First-principles data

We ran GLLB-SC on Zn3STe2 (space group I-4m2) and found that its hole mass (harmonic mean over directions) is 0.246 m_e.
When Fe_Mn in MnS (space group Fm-3m) (1 in every 16 substituted) is calculated with DFT (PBEsol) (remark: not the ground state), the substitution energy is 0.6 eV.
We ran r2SCAN meta-GGA on Sb_Si (next to 3 Ge, 2 Si and 5 Ti) in ordered TiGe0.75Si1.25 (space group C2) (6.67% Sb substitution) and found that its density of states within about 0.4 eV of the Fermi level is 0.326 states/eV per atom.
We ran DFT (PBE) on a (110)-oriented film of FeAl (ca. 8 Å thick, outermost aluminum exchanged for titanium) and found that its work function is 4.8 eV.